Calculated properties

Ti5 V2 (R3̄m, rhombohedral)
functional: r2SCAN
near-Fermi-level density of states (DOS, window half-width ≈ 0.2 eV): 1.234 states/eV per atom

Ni6 Pd1 Pt1 (Fm3̄m, cubic)
functional: AM05
near-Fermi-level density of states (DOS, window half-width ≈ 0.2 eV): 1.649 states/eV per atom
degree of spin polarisation around E_F: -74.37 %
maximum atom-resolved spin moment: 0.668 Bohr magnetons

Bi2 Ca1 Sn2 (R3̄m, rhombohedral)
functional: LDA
near-Fermi-level density of states (DOS, window half-width ≈ 0.2 eV): 0.091 states/eV per atom

Fe1 In3 Ir4 (P4/mmm, tetragonal), -2.4% biaxial strain in the (001) plane
functional: GAM
remark: doubtful: it relaxed to a cell whose proportions differ from the given one's by over 8%
near-Fermi-level density of states (DOS, window half-width ≈ 0.2 eV): 0.429 states/eV per atom
degree of spin polarisation around E_F: -31.96 %
maximum atom-resolved spin moment: 3.426 Bohr magnetons
strain energy E_s: 3.594 meV per atom
mean in-plane normal stress in the tension-positive convention: -1.623 GPa

Al3 Cu2 Ni2 (I4mm, tetragonal), +2.4% biaxial strain in the (001) plane, other dimensions held
functional: HSE06
near-Fermi-level density of states (DOS, window half-width ≈ 0.2 eV): 0.254 states/eV per atom
strain energy E_s: 12.90 meV per atom
mean in-plane normal stress in the tension-positive convention: 6.583 GPa

Co1 Pd1 Zn6 (P4/mmm, tetragonal), at 20 GPa
functional: r2SCAN
near-Fermi-level density of states (DOS, window half-width ≈ 0.2 eV): 0.430 states/eV per atom

Co3 Fe2 Pt1 Re4 (P4mm, tetragonal)
functional: vdW-DF-cx
remark: doubtful
near-Fermi-level density of states (DOS, window half-width ≈ 0.2 eV): 1.240 states/eV per atom
degree of spin polarisation around E_F: 15.42 %
maximum atom-resolved spin moment: 1.935 Bohr magnetons

Ag1 In8 (I4/mmm, tetragonal), at 4 GPa
functional: BLYP
near-Fermi-level density of states (DOS, window half-width ≈ 0.2 eV): 0.422 states/eV per atom

Co6 Pd1 Ru1 (Pmm2, orthorhombic)
functional: LDA
near-Fermi-level density of states (DOS, window half-width ≈ 0.2 eV): 1.174 states/eV per atom
degree of spin polarisation around E_F: -11.27 %
maximum atom-resolved spin moment: 1.588 Bohr magnetons

Nb1 O4 Zr1 (R3̄m, rhombohedral), -1% uniaxial strain along [0001]
functional: WC
near-Fermi-level density of states (DOS, window half-width ≈ 0.2 eV): 1.006 states/eV per atom

TaNi7 (P-6m2)
functional: PBEsol
remark: doubtful: the average over energy may be far from the value at the Fermi level itself, and can even change the other way
near-Fermi-level density of states (DOS, window half-width ≈ 0.2 eV): 1.460 states/eV per atom

Al1 Au1 Cu1 Ga1 (F4̄3m, cubic), on the lattice of NiCuGaAl
functional: N12
near-Fermi-level density of states (DOS, window half-width ≈ 0.2 eV): 0.303 states/eV per atom
mean Fermi velocity ⟨v_F⟩: 7.229 10⁵ m/s

Ge3 S4 Sn1 (Pmmm, orthorhombic)
functional: mBEEF
near-Fermi-level density of states (DOS, window half-width ≈ 0.2 eV): 0.027 states/eV per atom

ThSi2-type YSi2 (I41/amd)
functional: HISS
near-Fermi-level density of states (DOS, window half-width ≈ 0.2 eV): 0.261 states/eV per atom

HfVNi4Si4 (Cmmm), on the lattice of HfZrNi4Si4
functional: PBEsol
near-Fermi-level density of states (DOS, window half-width ≈ 0.2 eV): 0.647 states/eV per atom
degree of spin polarisation around E_F: -3.17 %
maximum atom-resolved spin moment: 1.111 Bohr magnetons

Au4 Ca1 In2 Sn1 (R3̄m, rhombohedral)
functional: r2SCAN
near-Fermi-level density of states (DOS, window half-width ≈ 0.2 eV): 0.343 states/eV per atom

Ba3 Ga4 Si2 (C2/m, monoclinic)
functional: r2SCAN
near-Fermi-level density of states (DOS, window half-width ≈ 0.2 eV): 0.420 states/eV per atom

C15 ZrCo₂
functional: r2SCAN
near-Fermi-level density of states (DOS, window half-width ≈ 0.2 eV): 1.217 states/eV per atom

Ag3 In4 (C2/m, monoclinic)
functional: TM
near-Fermi-level density of states (DOS, window half-width ≈ 0.2 eV): 0.402 states/eV per atom

In1 Pd3 Zn2 (P4/mmm, tetragonal), -2.4% uniaxial strain along [100]
functional: r2SCAN-L
near-Fermi-level density of states (DOS, window half-width ≈ 0.2 eV): 0.339 states/eV per atom

Au2Se (P-3m1)
functional: PBEsol
near-Fermi-level density of states (DOS, window half-width ≈ 0.2 eV): 0.532 states/eV per atom
mean Fermi velocity ⟨v_F⟩: 8.676 10⁵ m/s

Ga1 Ni1 Pt1 Rh1 (F4̄3m, cubic)
functional: LDA
near-Fermi-level density of states (DOS, window half-width ≈ 0.2 eV): 1.207 states/eV per atom
mean Fermi velocity ⟨v_F⟩: 1.915 10⁵ m/s
degree of spin polarisation around E_F: -47.58 %
maximum atom-resolved spin moment: 0.474 Bohr magnetons
MAE (positive for easy axis): 0.000 meV per atom
uniaxial magnetocrystalline anisotropy constant K_u (positive for easy axis): 0.000 MJ/m³

Co1 Fe2 Ni3 Pt2 (Pmmm, orthorhombic)
functional: r2SCAN
near-Fermi-level density of states (DOS, window half-width ≈ 0.2 eV): 0.413 states/eV per atom
degree of spin polarisation around E_F: -28.49 %
maximum atom-resolved spin moment: 3.264 Bohr magnetons

Pt1 S6 V2 (C2/m, monoclinic)
functional: HSE12
near-Fermi-level density of states (DOS, window half-width ≈ 0.2 eV): 0.131 states/eV per atom